Computed values

a wurtzite AlN (0001) film sandwiched between short-circuited RuO<sub>2</sub>-terminated SrRuO<sub>3</sub>(001) electrodes (8 cation planes thick, cubic perovskite SrRuO3 strained to fit the film, single domain) was studied in RPBE on r²SCAN+rVV10 geometries (remark: the same calculation in HSE06 missed its lab check; an electrode reconstructed; an interface reacted; sensitive to spin), where its electron barrier (interface that the polarization points away from) equals 2.75 eV, its electron barrier (interface that the polarization points toward) equals 1.96 eV, its hole barrier (interface that the polarization points away from) equals 1.56 eV and its hole barrier (interface that the polarization points toward) equals 2.35 eV. Within RPBE on r²SCAN+rVV10 geometries, a tetragonal P4mm BaTiO<sub>3</sub>(001) ferroelectric capacitor with Pd(001) electrodes under short-circuit boundary conditions (16 cation planes thick, ending in TiO2 below and BaO above, fcc Pd strained to fit the film, abrupt single-domain model, polarized toward the top interface) (remark: the same calculation in HSE06 missed its lab check) is found to have an electron barrier (interface that the polarization points away from) of 0.47 eV, an electron barrier (interface that the polarization points toward) of 0.63 eV, a hole barrier (interface that the polarization points away from) of 1.44 eV and a hole barrier (interface that the polarization points toward) of 1.28 eV. Within TASK on r²SCAN+rVV10 geometries, a shorted capacitor of polar (Pca21) Hf0.5Zr0.5O2 (111) between Ru(0001) electrodes (6 cation planes thick, ordered alloy, hcp Ru strained to fit the film, abrupt single-domain model, polarization counted from cubic fluorite, with 1/2 O removed and 1/2 F added for each outermost cation at its top interface, polarized away from the top interface) (remark: the same calculation in HSE06 missed its lab check) is found to have an electron barrier (interface that the polarization points away from) of 1.94 eV, an electron barrier (interface that the polarization points toward) of 2.43 eV, a hole barrier (interface that the polarization points away from) of 3.37 eV and a hole barrier (interface that the polarization points toward) of 2.88 eV. a shorted MIM capacitor with a wurtzite AlN(0001) dielectric and Rh(110) electrodes (8 cation planes thick, fcc Rh strained to fit the film, abrupt single-domain model) was studied in HSE06 band edges on the r²SCAN+rVV10 line-up (remark: this method missed its lab check), where its electron barrier (interface that the polarization points away from) equals 3.69 eV, its electron barrier (interface that the polarization points toward) equals 2.63 eV, its hole barrier (interface that the polarization points away from) equals 1.95 eV and its hole barrier (interface that the polarization points toward) equals 3.01 eV. Within PBEsol with a finer k-mesh on r²SCAN+rVV10 geometries, tetragonal (P4mm) PbTiO<sub>3</sub>(001) sandwiched between RuO<sub>2</sub>-terminated SrRuO<sub>3</sub>(001) electrodes under short-circuit conditions (21 cation planes thick, ending in PbO, cubic perovskite SrRuO3 strained to fit the film, abrupt single-domain model) (remark: the same calculation in HSE06 missed its lab check; carriers spilled into the film in r2SCAN+rVV10, so barriers and fields reflect a pinned band edge, not the interface) is found to have an electron barrier (interface that the polarization points away from) of 1.04 eV, an electron barrier (interface that the polarization points toward) of -0.10 eV, a hole barrier (interface that the polarization points away from) of 0.61 eV and a hole barrier (interface that the polarization points toward) of 1.76 eV. Within spin-polarized r²SCAN+rVV10 on geometries relaxed without spin, the TiN/AlN/TiN stack in short circuit ((0001)-oriented wurtzite film, Ti-terminated (111) electrodes) (8 cation planes thick, rock-salt TiN strained to fit the film, abrupt single-domain model) (remark: the same calculation in HSE06 missed its lab check; sensitive to spin) is found to have an electron barrier (interface that the polarization points away from) of 2.30 eV, an electron barrier (interface that the polarization points toward) of 2.51 eV, a hole barrier (interface that the polarization points away from) of 2.63 eV and a hole barrier (interface that the polarization points toward) of 2.43 eV. (001)-oriented polar orthorhombic Hf<sub>0.5</sub>Zr<sub>0.5</sub>O<sub>2</sub> (space group Pca2_1) between short-circuited (110)-oriented molybdenum electrodes (8 cation planes thick, ordered alloy, bcc Mo strained to fit the film, abrupt single-domain model, polarization counted from cubic fluorite, with La in place of all the outermost cations and 1/2 O removed for each outermost cation at its top interface, polarized away from the top interface) was studied in PBEsol with a finer k-mesh on r²SCAN+rVV10 geometries (remark: the same calculation in HSE06 missed its lab check), where its electron barrier (interface that the polarization points away from) equals 1.98 eV, its electron barrier (interface that the polarization points toward) equals 1.22 eV, its hole barrier (interface that the polarization points away from) equals 2.05 eV and its hole barrier (interface that the polarization points toward) equals 2.82 eV. Within HSE06 band edges on the r²SCAN+rVV10 line-up, a shorted capacitor of polar (Pca21) Hf0.5Zr0.5O2 (001) between W(110) electrodes (8 cation planes thick, ordered alloy, bcc W strained to fit the film, abrupt single-domain model, polarization counted from cubic fluorite) (remark: this method missed its lab check) is found to have an electron barrier (interface that the polarization points away from) of 2.06 eV, an electron barrier (interface that the polarization points toward) of 2.33 eV, a hole barrier (interface that the polarization points away from) of 3.72 eV and a hole barrier (interface that the polarization points toward) of 3.44 eV. Within self-consistent HSE06 on r²SCAN+rVV10 geometries, a shorted MIM capacitor with a wurtzite Al<sub>0.67</sub>Sc<sub>0.33</sub>N(0001) dielectric and Pt(111) electrodes (8 cation planes thick, ordered alloy with zigzag chains of the rarer cation, fcc Pt strained to fit the film, abrupt single-domain model) (remark: the same calculation in HSE06 missed its lab check; a hybrid is unreliable in the metal) is found to have an electron barrier (interface that the polarization points away from) of 2.46 eV, an electron barrier (interface that the polarization points toward) of 2.73 eV, a hole barrier (interface that the polarization points away from) of 1.79 eV and a hole barrier (interface that the polarization points toward) of 1.53 eV. Within PBEsol with a finer k-mesh on r²SCAN+rVV10 geometries, a polar Pca2_1 ZrO<sub>2</sub>(001) slab between the Ta faces of two TaC(111) electrodes shorted together (8 cation planes thick, rock-salt TaC strained to fit the film, abrupt single-domain model, polarization counted from cubic fluorite) (remark: the same calculation in HSE06 missed its lab check) is found to have an electron barrier (interface that the polarization points away from) of 0.77 eV, an electron barrier (interface that the polarization points toward) of 1.29 eV, a hole barrier (interface that the polarization points away from) of 3.09 eV and a hole barrier (interface that the polarization points toward) of 2.57 eV. the HfN/Al<sub>0.67</sub>Sc<sub>0.33</sub>N/HfN stack in short circuit ((0001)-oriented wurtzite film, Hf-terminated (111) electrodes) (8 cation planes thick, ordered alloy with zigzag chains of the rarer cation, rock-salt HfN strained to fit the film, abrupt single-domain model) was studied in RPBE on r²SCAN+rVV10 geometries (remark: the same calculation in HSE06 missed its lab check; a band edge is near the Fermi level in r2SCAN+rVV10, so carriers may spill into the film), where its electron barrier (interface that the polarization points away from) equals 0.59 eV, its electron barrier (interface that the polarization points toward) equals 0.17 eV, its hole barrier (interface that the polarization points away from) equals 2.25 eV and its hole barrier (interface that the polarization points toward) equals 2.66 eV. a short-circuited NiSi<sub>2</sub>(001)/HfO<sub>2</sub>(001)/NiSi<sub>2</sub>(001) capacitor with a ferroelectric Pca2_1 film and Ni-terminated electrodes (8 cation planes thick, fluorite-type NiSi2 strained to fit the film, abrupt single-domain model, polarization counted from cubic fluorite) was studied in RPBE on r²SCAN+rVV10 geometries (remark: the same calculation in HSE06 missed its lab check; the electrode is strained by up to 6.7%), where its electron barrier (interface that the polarization points away from) equals 2.64 eV, its electron barrier (interface that the polarization points toward) equals 2.77 eV, its hole barrier (interface that the polarization points away from) equals 1.94 eV and its hole barrier (interface that the polarization points toward) equals 1.80 eV. Within LDA on r²SCAN+rVV10 geometries, a (001)-oriented ferroelectric BaTiO<sub>3</sub> film (P4mm) sandwiched between short-circuited nickel-terminated NiAl(001) electrodes (16 cation planes thick, ending in TiO2 below and BaO above, CsCl-type NiAl strained to fit the film, abrupt single-domain model, polarized toward the top interface, reached by spontaneous reversal from the opposite polarity) (remark: the same calculation in HSE06 missed its lab check; a band edge is near the Fermi level in r2SCAN+rVV10, so carriers may spill into the film) is found to have an electron barrier (interface that the polarization points away from) of 0.17 eV, an electron barrier (interface that the polarization points toward) of 0.06 eV, a hole barrier (interface that the polarization points away from) of 1.60 eV and a hole barrier (interface that the polarization points toward) of 1.72 eV. a polar Pca2_1 Hf<sub>0.5</sub>Zr<sub>0.5</sub>O<sub>2</sub>(001) slab between the Ti faces of two TiN(111) electrodes shorted together (8 cation planes thick, ordered alloy, rock-salt TiN strained to fit the film, abrupt single-domain model, polarization counted from cubic fluorite, with 1/2 O removed for each outermost cation at its top interface, polarized toward the top interface) was studied in HSE06 band edges on the r²SCAN+rVV10 line-up (remark: this method missed its lab check; the film became distorted at an interface), where its electron barrier (interface that the polarization points away from) equals 1.28 eV, its electron barrier (interface that the polarization points toward) equals 1.06 eV, its hole barrier (interface that the polarization points away from) equals 4.47 eV and its hole barrier (interface that the polarization points toward) equals 4.69 eV. a shorted capacitor of wurtzite Al0.67Sc0.33N (0001) on Pt(111) and under Al(111) (8 cation planes thick, ordered alloy with zigzag chains of the rarer cation, fcc Pt and fcc Al strained to fit the film, abrupt single-domain model, polarized away from the top interface) was studied in TASK on r²SCAN+rVV10 geometries (remark: the same calculation in HSE06 missed its lab check; an electrode reconstructed), where its electron barrier (interface that the polarization points away from) equals 1.41 eV, its electron barrier (interface that the polarization points toward) equals 2.75 eV, its hole barrier (interface that the polarization points away from) equals 2.70 eV and its hole barrier (interface that the polarization points toward) equals 1.35 eV. a shorted capacitor of tetragonal (P4mm) BaTiO3 (001) between VN(001) electrodes (17 cation planes thick, ending in TiO2, rock-salt VN strained to fit the film, abrupt single-domain model) was studied in r²SCAN+rVV10 (remark: the same calculation in HSE06 missed its lab check; carriers spilled into the film in r2SCAN+rVV10, so barriers and fields reflect a pinned band edge, not the interface), where its electron barrier (interface that the polarization points away from) equals -0.11 eV, its electron barrier (interface that the polarization points toward) equals -0.21 eV, its hole barrier (interface that the polarization points away from) equals 2.33 eV and its hole barrier (interface that the polarization points toward) equals 2.43 eV.